Computed values

Within optB86b-vdW, a parallel bilayer of GaS in AbbA BccB stacking (under a vertical pressure of 2 GPa, sites lettered from the bottom, anions in capitals) (remark: not checked against measurements) is found to have a VB edge position relative to E$_{vac}$ on the upper side of -5.986 eV and a conduction band minimum relative to the top vacuum level of -4.049 eV. the GaS monolayer supported on a polar α-In$_{2}$Se$_{3}$-like Ga$_{2}$Te$_{3}$ monolayer (2×2/√3×√3 interface, twist θ = 30°, polar sheet strained to commensurability, its P toward GaS, contact on its CN = 4 side) was studied in rev-vdW-DF2 (remark: not checked against measurements), where its VB edge position relative to E$_{vac}$ on the upper side equals -4.659 eV and its conduction band minimum relative to the top vacuum level equals -4.453 eV. PtSSe on ZrS$_{2}$ with the S plane at the interface (S-Pt-Se upward), AbC BcA stacking (sites labeled bottom to top, uppercase for anions and lowercase for cations, strained to the same lattice parameter) was studied in rev-vdW-DF2 (remark: not checked against measurements), where its VB edge position relative to E$_{vac}$ on the upper side equals -5.596 eV and its conduction band minimum relative to the top vacuum level equals -4.808 eV. Within r²SCAN+rVV10, a bilayer of GaSe-type Ga2SeTe (Se-Ga-Ga-Te from the bottom) on ZrSe2 in AbC AbbA stacking (sites labeled bottom to top, uppercase for anions and lowercase for cations, strained to the same lattice parameter) (remark: not checked against measurements) is found to have a VBM at Γ relative to the vacuum level above of -5.115 eV, a VBM weight on layer 1 from the bottom of 0.00 %, a VBM weight on layer 2 from the bottom of 100 %, an E$_{CBM}$(M) − E$_{vac}$ (top side) of -4.761 eV, a fraction of the CBM probability density in layer 1 from the bottom of 98 % and a fraction of the CBM probability density in layer 2 from the bottom of 2 %. Within DFT-LDA, a 3-layer stack of α-In2Se3-type Ga2Se3 (fourfold side down) in AbBcA BcCaB CaAbC stacking (sites lettered from the bottom, anions in capitals) (remark: not checked against measurements; rough, as the gap is nearly or fully closed) is found to have a VB edge position relative to E$_{vac}$ on the upper side of -6.175 eV and a conduction band minimum relative to the top vacuum level of -6.206 eV. a bilayer of GaSe-type Ga2SSe (Se-Ga-Ga-S from the bottom) on PtSe2 in AbC AbbA stacking (sites labeled bottom to top, uppercase for anions and lowercase for cations, strained to the same lattice parameter) was studied in rev-vdW-DF2 with spin-orbit coupling (remark: not checked against measurements), where its E$_{VBM}$ relative to the top-surface vacuum level, at k = Γ + 0.25(K − Γ) equals -5.596 eV, its VBM weight on layer 1 from the bottom equals 71 %, its VBM weight on layer 2 from the bottom equals 29 %, its E$_{C}$ − E$_{vac}$ (vacuum above, CBM at k = Γ + 0.48(M − Γ)) equals -4.554 eV, its fraction of the CBM probability density in layer 1 from the bottom equals 93 % and its fraction of the CBM probability density in layer 2 from the bottom equals 7 %. Within r²SCAN+rVV10, SnS-type Si$_{2}$STe monolayer, SiS side up and SiTe side down (polar input structure, geometry optimized) (remark: not checked against measurements; another form is lower than the polar one) is found to have a valence band maximum relative to the vacuum above, at 0.78 of the way from Γ to X of -4.698 eV and a conduction band minimum relative to the vacuum above (at 0.11 of the way from Y to S) of -3.712 eV. Within rev-vdW-DF2, HfSSe (Se/Hf/S, bottom to top) atop monolayer SnS$_{2}$, AbC AcB stacking (sites labeled bottom to top, uppercase for anions and lowercase for cations, strained to the same lattice parameter) (remark: not checked against measurements) is found to have a VB edge position relative to E$_{vac}$ on the upper side of -5.899 eV and a conduction band minimum relative to the top vacuum level of -5.370 eV.